PET-MAD-S 1.6+D3(BJ) (machine-learned potential) predicts that trigonal GeSSe (space group P3m1) has a volume of 21 Å³ per atom.

DFT (LDA) predicts that Sb substituting for S (site 1 of 3) in MoTiS3Te (space group P3m1) (16.7% Sb) has a net spin moment of the cell of 0.001 μB and a largest spin moment on one atom of 0.000 μB.

DFT-PBEsol gives an atomically thin sheet of Zr3Cl4F2 an ionization potential of 4.1 eV.

DFT (LDA) predicts that an atomically thin sheet of TiS2 has a lattice constant a of 3.316 Å and a height between the outermost atoms of 2.845 Å.

DFT-PBEsol predicts that a P_N[0] center (site 2 of 3) in trigonal Al2Ga2N3P (space group P3m1) (32-atom cell) has a density of states within about 0.4 eV of the Fermi level of 0.066 states/eV per atom.

DFT-PBE gives trigonal B6N3As2P (space group P31m) (remark: doubtful: the gap is so narrow that the bands may be crossed or inverted) a theoretical band gap of 0.1 eV.

EAM (force field) gives cubic Al8NiCo3Fe4 (space group Pm-3m) a shear modulus (Hill average) of 38.56 GPa, a Young's modulus (Hill average) of 104.0 GPa, a highest zone-centre vibration of the computed cell of 343.6 cm⁻¹, an energy of mixing from FeNiAl2 and FeCoAl2 in the Fm-3m structure of 0.111 meV/atom, a Poisson's ratio (Hill average) of 0.349 and a longitudinal speed of sound in a polycrystal of 5.599 km/s.

HSE06@PBE predicts that cubic MoCaBa2O6 (space group Fm-3m) has a theoretical band gap of 3.9 eV.

DFT-PBEsol predicts that KTiZrSnO6 (space group Cm) (remark: doubtful: the average over energy may be far from the value at the Fermi level itself, and can even change the other way) has a density of states within about 0.4 eV of the Fermi level of 0.247 states/eV per atom.

DFT-PBE predicts that a Va_Cr[0] center in hexagonal Fe3Cr3Ge2 (space group P-6m2) (24-atom cell) (remark: doubtful) has a mean outward shift of the defect site's first shell of neighbours of -0.019 Å and a largest shift of a host atom of 0.097 Å.

SevenNet-0+D3(BJ) (machine-learned potential) predicts that monoclinic BaTeO3 (space group P2_1/m) has a formation energy of -2.1 eV per atom.

DFT (LDA) predicts that hexagonal WTeSe (space group P6_3mc) (remark: doubtful: it includes the strain energy of another functional's geometry) has an energy of mixing from WTe2 and WSe2 in the P63/mmc structure of 25.45 meV/atom.

DFT (r2SCAN) gives a B_i[0] center in rhombohedral Al2Ru4NbTi (space group R-3m) (32-atom cell, from the pure elements) (remark: doubtful: it includes the strain energy of another functional's geometry) a formation energy of 0.8 eV.

MS2 gives a (001) slab of orthorhombic ZrGe2 (space group Cmcm) (9.4 Å film) (remark: doubtful: it includes the strain energy of another functional's geometry) a surface energy of 1.4 J/m².

DFT (r2SCAN) gives a (001) slab of monoclinic GeSiO4 (space group P2_1) (21.1 Å film) an electron affinity of 4.9 eV.

HSE06@PBE predicts that a (010) slab of monoclinic Ge2BiSbTe5 (space group Cm) (12.1 Å film) has a theoretical band gap of 1.0 eV.

MACE-MPA-0+D3(BJ) (machine-learned potential) predicts that a (110) slab of pyrite-type ZnSe2 (space group Pa-3) (6.6 Å film) has a surface energy of 0.6 J/m².

DFT-PBEsol gives a (001) slab of rocksalt YAs (5.7 Å film) a density of states within about 0.2 eV of the Fermi level of 0.047 states/eV per atom.

DFT-PBEsol predicts that orthorhombic SnGeN2 (space group Ima2) has a formation energy of 0.0 eV per atom.

PBE+D4 predicts that a (11-20) slab of rhombohedral ZnHgSeTe (space group R3m) (4.4 Å film) has a theoretical band gap of 1.8 eV.

PBE+D3(BJ) predicts that Al2SbBi (space group P4mm) has a theoretical band gap of 0.0 eV.

WC predicts that orthorhombic GaAl3Te3Se (space group Immm) has a density of states within about 0.4 eV of the Fermi level of 0.366 states/eV per atom.

DFT-PBEsol gives a (001) slab of monoclinic CrSrO4 (3.4 Å film) (remark: doubtful) a mean distance to the nearest neighbour of 1.781 Å, a distance between the film's outermost nuclei of 3.166 Å and a shortest distance between two atoms of 1.626 Å.

DFT-PBE predicts that the (001) surface of W4GaS8 (space group F-43m) (4.9 Å film) has a density of states within about 0.2 eV of the Fermi level of 0.400 states/eV per atom.